First-principles data

r²SCAN+rVV10 gives tetragonal BaZrSe2S (P4/mmm) a distance to the next valence band of 0.00 eV.
r²SCAN gives orthorhombic Ti5Si (Cmmm) a bulk modulus of 121 GPa.
r²SCAN gives tetragonal ZrRu2RhB (P4/mmm) a mean Bader basin volume (Zr) of 12.7 Å³, a mean Bader basin volume (Ru) of 16.7 Å³, a mean Bader basin volume (Rh) of 16.7 Å³ and a mean Bader basin volume (B) of 6.2 Å³.
r²SCAN + spin-orbit coupling predicts that LiH2PO3 (Pna21) has a valence spin splitting of 0.00 meV and a conduction spin splitting of 0.00 meV.
r²SCAN gives tetragonal Co4Ni15Ir (P4/mmm) a sizes of spin moments (with spin-orbit coupling, Co) of 2.03 μB, a sizes of spin moments (with spin-orbit coupling, Ir) of 0.68 μB and a net spin moment (with spin-orbit coupling) of 19.33 μB per formula unit.
r²SCAN predicts that hexagonal SrPt2Cu3 (P6/mmm) has a shear modulus of 50.7 GPa, a Young's modulus of 134 GPa, a Poisson ratio of 0.32, a density of 10.9 g/cm³, a hydrostatic bulk modulus of 120 GPa and a universal anisotropy index of 0.27.
r²SCAN+U gives monoclinic V9O22 (P21/m) an elastic constant (C46) of 3.2 GPa.
r²SCAN gives tetragonal ThRh2Cd (P4/mmm) a resistivity times mean free path along worst axis of 34.8 ×10⁻¹⁶ Ω m².
r²SCAN+rVV10 gives monoclinic Rb2KNpCl8 (P2/m) an energy above hull of 106 meV/atom, a cohesive energy of 3.55 eV/atom, a density of 3.07 g/cm³ and a formation energy with spin-orbit coupling of -2.048 eV/atom.
r²SCAN gives trigonal AcPdRuO6 (P-31c) a mean Bader charge (Pd) of 1.52 e, a mean Bader charge (Ac) of 2.42 e, a mean Bader charge (Ru) of 2.13 e and a mean Bader charge (O) of -1.01 e.
r²SCAN+rVV10 predicts that rhombohedral C21H15BiO6 (R3) has a gap slope with pressure of -144 meV/GPa, a calculated gap slope with log volume of 2.19 eV, a calculated least direct gap slope with log volume of 2.22 eV and a hydrostatic bulk modulus of 15.2 GPa.
r²SCAN gives hexagonal Zr4InSbN2 (P-6m2) a mean Bader basin volume (Zr) of 14.5 Å³, a mean Bader basin volume (In) of 29.0 Å³, a mean Bader basin volume (Sb) of 27.2 Å³ and a mean Bader basin volume (N) of 13.0 Å³.